DFT results

NiCoS₄ [#14] by DFT (r2SCAN) → enthalpy of formation -0.44 eV per atom
AgAu₅Zn₆ [#65] by DFT (r2SCAN) → enthalpy of formation -0.20 eV per atom
Pd₃PtCu₂ [#65] by DFT (r2SCAN) → enthalpy of formation -0.08 eV per atom
Ga3Sn(BO3)4 [R32] by DFT (r2SCAN) → enthalpy of formation -2.21 eV per atom
CoPd8Zn2 [C2/m] by DFT (r2SCAN) → enthalpy of formation -0.24 eV per atom
Na3LiAg4Cl8 [R-3m] by DFT (r2SCAN) → enthalpy of formation -1.35 eV per atom
RbCdVCl6 [C2] by r2SCAN+U+rVV10 → enthalpy of formation -1.62 eV per atom
Nb₂MoTe₆ [#12] by r2SCAN+rVV10 → enthalpy of formation -0.43 eV per atom
YZrRh [Pmmn] by DFT (r2SCAN) → enthalpy of formation -0.58 eV per atom
Ni₂InSe₂S [#9] by DFT (r2SCAN) → enthalpy of formation -0.45 eV per atom
SiBiP [#9] by r2SCAN+rVV10 → enthalpy of formation -0.07 eV per atom
YSF [#166] by DFT (r2SCAN) → enthalpy of formation -3.32 eV per atom
LaNiRhP₂ [#129] by DFT (r2SCAN) → enthalpy of formation -1.13 eV per atom
TlFe₂Se₂ [#63] by DFT (r2SCAN) → enthalpy of formation -0.37 eV per atom
Ca₃Ga₃Sn₂O₁₂ [#230] by DFT (r2SCAN) → enthalpy of formation -2.36 eV per atom
Hf₂CuAs₄ [#115] by DFT (r2SCAN) → enthalpy of formation -0.68 eV per atom
HfZrSnC [#186] by DFT (r2SCAN) → enthalpy of formation -0.86 eV per atom
SrCaPdAu [#216] by DFT (r2SCAN) → enthalpy of formation -0.68 eV per atom
BaBiIO₆ [#149] by DFT (r2SCAN) → enthalpy of formation -1.31 eV per atom
WNi₆Ir [#69] by DFT (r2SCAN) → enthalpy of formation 0.00 eV per atom
Ca₃Ga₃Ge₂ [#63] by DFT (r2SCAN) → enthalpy of formation -0.60 eV per atom
InAlF₆ [#12] by r2SCAN+rVV10 → enthalpy of formation -3.29 eV per atom
C-type InP₃O₉ by DFT (r2SCAN) → enthalpy of formation -2.27 eV per atom
C₁₈H₂₆F₁₂HgN₂P₂S₂ [#2] by r2SCAN+rVV10 → enthalpy of formation -0.73 eV per atom
CaLaTiO4 [Aem2] by r2SCAN+U → enthalpy of formation -3.42 eV per atom
BaGeRuO₅ [#15] by DFT (r2SCAN) → enthalpy of formation -1.96 eV per atom
C₁₄H₁₅N₅O₄ [#2] by r2SCAN+rVV10 → enthalpy of formation -0.14 eV per atom
Pd₂PtSi [#69] by DFT (r2SCAN) → enthalpy of formation -0.53 eV per atom
TlB3O5 [C2/c] by DFT (r2SCAN) → enthalpy of formation -2.34 eV per atom
C₁₆H₁₄Br₂N₂ [#14] by r2SCAN+rVV10 → enthalpy of formation 0.02 eV per atom
Ba₃MgZn₃ [#63] by DFT (r2SCAN) → enthalpy of formation -0.14 eV per atom
Rh₅Pt₁₂Ag [#12] by DFT (r2SCAN) → enthalpy of formation 0.00 eV per atom